Calculated properties

* Mn3FeCo4 [Pmm2]: PBEsol ΔE_mix vs. Pmm2 Mn3Fe5 and Pmm2 Mn3Co5 6.254 meV/atom, polycrystalline Poisson's ratio ν (Hill average) 0.246, isotropic aggregate VP 7.023 km/s, polycrystalline shear wave velocity 4.078 km/s, elastic Debye temperature θD 624.4 K